Crystal	Symmetry	System	Method	Remark	Result
C40 TaSi2	P6222	(0001) surface, 10.9 Å film	GGA-PBE	-	mean density of states in a window of roughly ±0.2 eV centred on E_F 0.680 states/eV per atom
As4P3I3	Cm, #8	atomically thin sheet, 1-layer slab	DFT-LDA	-	mean density of states in a window of roughly ±0.2 eV centred on E_F 0.384 states/eV per atom
Nb2CP MAX phase	-	-	DFT-LDA	-	mean density of states in a window of roughly ±0.2 eV centred on E_F 0.324 states/eV per atom
LaAu intermetallic	Cmcm, #63	(010) surface plane, d_slab = 22.7 Å	GGA-PBEsol	-	mean density of states in a window of roughly ±0.2 eV centred on E_F 0.869 states/eV per atom
AlFe2Si	Fm-3m	(110) surface, 3.9 Å film	DFT-LDA	doubtful	mean density of states in a window of roughly ±0.2 eV centred on E_F 2.181 states/eV per atom
ordered Ta0.5Nb0.5C (11-20)	P-6m2, #187	d_slab = 5.6 Å	r2SCAN meta-GGA	-	mean density of states in a window of roughly ±0.2 eV centred on E_F 0.239 states/eV per atom
RhBi intermetallic	-	(10-10)-oriented slab, t ≈ 7 Å, outermost Bi atoms replaced with Sn	RPBE	doubtful	mean density of states in a window of roughly ±0.2 eV centred on E_F 0.730 states/eV per atom
InSbTe3	R3m, #160	-	PBE+D3(BJ)	doubtful	mean density of states in a window of roughly ±0.2 eV centred on E_F 0.176 states/eV per atom
layered LiTiO2 (11-20)	R-3m, #166	d_slab = 7.2 Å	DFT-LDA	-	mean density of states in a window of roughly ±0.2 eV centred on E_F 0.254 states/eV per atom
CoNi2 intermetallic	-	(0001)-oriented slab, slab thickness ca. 12 Å, Miller indices {111} referred to the underlying cubic lattice	r2SCAN meta-GGA	-	mean density of states in a window of roughly ±0.2 eV centred on E_F 0.963 states/eV per atom; spin polarization around the Fermi energy -70.12 %; largest atomic spin magnetic moment 1.927 μB
gold (111)	Fm-3m, #225	d_slab = 9.4 Å	GGA-PBEsol	-	mean density of states in a window of roughly ±0.2 eV centred on E_F 0.311 states/eV per atom
tantalum molybdenum nitride (TaMo3N4)	P-3m1, #164	(10-10) surface plane, d_slab = 4.9 Å	GGA-PBEsol	-	mean density of states in a window of roughly ±0.2 eV centred on E_F 0.463 states/eV per atom
iron cobalt boride (FeCoB2)	-	(010)-oriented slab, roughly 8 angstroms thick, using the ordered phase's crystallographic axes	GGA-PBEsol	-	mean density of states in a window of roughly ±0.2 eV centred on E_F 0.773 states/eV per atom; spin polarization around the Fermi energy -26.65 %; largest atomic spin magnetic moment 1.956 μB
anti-NiAs-type niobium mononitride (10-10)	-	d_slab = 10.1 Å	r2SCAN+rVV10	-	mean density of states in a window of roughly ±0.2 eV centred on E_F 0.385 states/eV per atom
lanthanum platinum nickel silicide (LaPtNiSi2)	I4mm, #107	-	GGA-PBEsol	-	mean density of states in a window of roughly ±0.2 eV centred on E_F 0.436 states/eV per atom
RuIr intermetallic	P4/mmm, #123	(110) surface plane, d_slab = 7.6 Å	GGA-PBE	-	mean density of states in a window of roughly ±0.2 eV centred on E_F 1.221 states/eV per atom
W3Mo2	C2/m	(001) surface, 5.0 Å film	GGA-PBEsol	-	mean density of states in a window of roughly ±0.2 eV centred on E_F 0.972 states/eV per atom
orthorhombic platinum monosilicide (010)	Pnma, #62	d_slab = 3.6 Å	PBE+rVV10L	-	mean density of states in a window of roughly ±0.2 eV centred on E_F 0.606 states/eV per atom
cobalt palladium germanide (CoPdGe2)	Pmn21, #31	(100) surface plane, d_slab = 6.8 Å	GGA-PBE	-	mean density of states in a window of roughly ±0.2 eV centred on E_F 0.584 states/eV per atom
indium(II) telluride (001)	Fm-3m, #225	d_slab = 15.7 Å	DFT-LDA	-	mean density of states in a window of roughly ±0.2 eV centred on E_F 0.491 states/eV per atom
Heusler Ni2MnSn	Fm-3m	(110) surface, 8.4 Å film	GGA-PBEsol	-	mean density of states in a window of roughly ±0.2 eV centred on E_F 0.626 states/eV per atom; spin polarization around the Fermi energy -30.77 %; largest atomic spin magnetic moment 3.677 μB
platinum nickel germanide (PtNiGe2)	Pmc21, #26	(010) surface plane, d_slab = 11.9 Å	GGA-PBE	-	mean density of states in a window of roughly ±0.2 eV centred on E_F 0.537 states/eV per atom
copper gallium ditelluride	R-3m, #166	-	rSCAN	-	mean density of states in a window of roughly ±0.2 eV centred on E_F 0.585 states/eV per atom; avg. Fermi velocity v_F 6.943 10⁵ m/s
L12 Ag3Au	Pm-3m	(111) surface, 9.4 Å film	GGA-PBE	doubtful	mean density of states in a window of roughly ±0.2 eV centred on E_F 0.198 states/eV per atom
Ba3Al2Si2	Immm	(010) surface, 10.0 Å film	GGA-PBE	-	mean density of states in a window of roughly ±0.2 eV centred on E_F 0.591 states/eV per atom
B1 indium(III) phosphide (110)	-	d_slab = 3.9 Å	GGA-PBEsol	-	mean density of states in a window of roughly ±0.2 eV centred on E_F 0.287 states/eV per atom
TiHfCN (110)	P4/mmm, #123	d_slab = 8.9 Å	GGA-PBEsol	-	mean density of states in a window of roughly ±0.2 eV centred on E_F 0.256 states/eV per atom
full-Heusler LiPd2Ge	-	-	DFT-LDA	-	mean density of states in a window of roughly ±0.2 eV centred on E_F 0.447 states/eV per atom; avg. Fermi velocity v_F 7.128 10⁵ m/s
W3Mo2Si10	Fmmm	(010) surface, 7.8 Å film	r2SCAN+rVV10	doubtful	mean density of states in a window of roughly ±0.2 eV centred on E_F 0.461 states/eV per atom
Ni3Sn2	Pnma	(100) surface, 14.1 Å film	GGA-PBEsol	-	mean density of states in a window of roughly ±0.2 eV centred on E_F 0.706 states/eV per atom
Cd	-	(111) film, about 13 Å thick, with Ge for the outermost Cd	PW91	doubtful	mean density of states in a window of roughly ±0.2 eV centred on E_F 0.346 states/eV per atom
iron palladium (11-20)	R-3m, #166	d_slab = 6.8 Å	GGA-PBEsol	-	mean density of states in a window of roughly ±0.2 eV centred on E_F 0.984 states/eV per atom; spin polarization around the Fermi energy -58.65 %; largest atomic spin magnetic moment 3.182 μB